First-principles data

Crystal  Case  Theory  Remark  Result
reaction [GaCl2(H2O)4]⁺ ⇌ [GaCl2(OH)(H2O)2] + H2O + H⁺ in aqueous solution  -  LC-ωPBE-D3(BJ)/SMD//B3LYP-D4 with no outer waters and a literature proton hydration energy  the same calculation in ωB97M-V/SMD missed its lab check; the method's mean absolute error on like measurements is 4.1 log units  acid dissociation exponent at 25 °C 0.0
clean NiAl(110) slab  surface Ni atom (bonded to 6 Al and 4 Ni, and to Si of the adsorbate; 0.1 Å below the adsorbate-free surface's top heavy atom) beside reacted SiHCl3 (split into Cl2HSi (on Ni) and Cl (on Al and Ni)), coverage 1.08 × 10¹⁴ cm⁻²  RPBE ΔSCF on r2SCAN+rVV10 geometries  its lab check passed, but had no case like this; other products may be lower  Ni 2p3/2 core-level binding energy (CLBE, Fermi-level reference, aligned to one measured peak) 853.49 eV; Ni 2p3/2 relative binding energy (substrate line set to zero) 0.62 eV
free-standing Hf0.5Zr0.5O2 slab (parent phase: polar orthorhombic Pca21, orientation: (011), cation layers: 8)  [001] polar axis, alternating Hf/Zr cation planes, F⁻ adsorption on the positive face and F-for-O substitution on the negative face, 3 of each per 75 Å² (1×2) cell  r2SCAN+rVV10  not checked against measurements  Δd_1,2/d_bulk (cation layers counted from the positive-polarization face) -16.5 %; Δd_2,3/d_bulk (cation layers counted from the positive-polarization face) 6.0 %; Δd_3,4/d_bulk (cation layers counted from the positive-polarization face) -3.7 %; Δd_4,5/d_bulk (cation layers counted from the positive-polarization face) -1.7 %; Δd_5,6/d_bulk (cation layers counted from the positive-polarization face) -0.5 %; Δd_6,7/d_bulk (cation layers counted from the positive-polarization face) 1.7 %
aqueous reaction Si(NHSiH3)3-NH2 + HF + H3PO4 (Si–N cleavage, silicon nitride cluster model)  3 additional explicit water molecules, 1 M preassociated etchant, associative pathway  ωB97M-V/SMD//B3LYP-D4  this method missed its lab check  free energy of adduct intermediate IM3 with respect to the isolated reactants at 25 °C -58.3 kJ mol⁻¹; TS4 Gibbs energy ΔG referenced to the separate reactants at 25 °C (Si–O bond rupture) -15.0 kJ mol⁻¹; G_rel of the 4th intermediate (adduct, 25 °C, separated reactants as reference) -56.2 kJ mol⁻¹; relative Gibbs energy of TS5 (H transfer, 25 °C, separated reactants = 0) -41.4 kJ mol⁻¹; Gibbs free energy of the fifth intermediate (adduct) relative to the separated reactants at 25 °C -41.7 kJ mol⁻¹; ΔG(TS6, Si–N cleavage) vs. separated reactants at 25 °C -20.7 kJ mol⁻¹
Si(100) (2×1) reconstructed surface with every dimer atom capped by one Cl  MoO2Cl2 adsorbed, 1.18 nm² supercell, gas pressure 10 Pa  transition-state theory on r2SCAN+rVV10  not checked against measurements  base-10 logarithm of the equilibrium fractional coverage of the intact adsorbate at 250 °C, without reactions -10.1
4H-SiC  Ti interstitial (Ti(i)), 4H polytype, charge +3, spin 1/2, about Cs symmetry, nucleus: Si with 4 C at 1.84 to 1.97 Å and 1 Ti at 2.54 Å, 2.54 Å from the atom with the most spin  DD-PBE0 on HSE06 geometries  the isotropic part lacks core polarization  ²⁹Si isotropic hyperfine coupling constant 3.87 MHz; b(²⁹Si) (A∥ = a + 2b) 0.71 MHz
anatase (TiO2)  Cu substitutional on Ti (CuTi), charge +1, spin 2, about Cs symmetry, nucleus: Ti with 6 O at 1.84 to 2.28 Å, 3.32 Å from the atom with the most spin  DD-PBE0 on HSE06 geometries  hardly checked against measurements for such a metal; a lower, rearranged state exists  isotropic hyperfine parameter a for ⁴⁷Ti 1.61 MHz; ⁴⁷Ti anisotropic hyperfine coupling b (A∥ = a + 2b) 0.07 MHz
a free-standing (-201) film of 2 cation layers cut from β (C2/m) Ga2O3  indexed on a 12.2 × 3.0 × 5.8 Å cell, bare  HSE06 on r2SCAN+rVV10 geometries  not checked against measurements; the film left that phase as it relaxed, and what it became depends on the search  surface excess energy per unit area relative to the parent crystal, averaged over both sides 0.681 J m⁻²; energy relative to the bulk β (C2/m) phase 476.7 meV per cation; absolute difference in E_vac between the top and bottom surfaces 1.36 eV
amorphous indium zinc oxide with an atomic In:Zn ratio of 2:1  In atom (bonded to 5 O; 3.33 Å from the defect) at an O vacancy holding one H (charge -1; as H on metal; the missing O was bonded to 3 In; nearest metals In at 2.0 Å, In at 2.0 Å, In at 2.2 Å, In at 3.3 Å and In at 3.8 Å)  HSE06 on r2SCAN geometries  such values missed their lab check, which had only other elements; a learned potential made the glass; the structure isn't a minimum in HSE06; it may ionize in a larger cell; metals trap two of the electrons, and in HSE06 such forms are almost never as stable as charge +1; includes a lasting rearrangement of the glass  nuclear quadrupole interaction constant C_Q(¹¹⁵In) -142 MHz
Pca2_1 Hf0.5Zr0.5O2:(Y,Ti) with 6.25% Y and 3.12% Ti on the cation sublattice and 1.56% charge-compensating V_O on the O sublattice  fully relaxed, single Zr15Hf14Y2TiO63 SQS  DFT-r2SCAN  not checked against measurements  tr(ε∞)/3 4.85
V_O–2F complex near the interface of a-HfO2 on a-InGa3Zn2O8  0.1 Å from interface 2 on the amorphous HfO2 side  TASK  one site in one model; the glass itself may hold the carrier; includes a wider rearrangement of the stack; the same calculation in HSE06 missed its lab check  thermodynamic transition level ε(+2/0) relative to the valence band maximum of amorphous InGa3Zn2O8 0.18 eV
interface between SiO2 and Si(001)  Si dangling bond (backed by three Si, a model of the Pb1 centre) with Al in place of the Si near the interface, 0.7 Å from interface 2 on the Si side  DFT-HSE06  one site in one model; shallow levels aren't counted  Fermi-level-independent charge state within the band gap of Si 0.00 e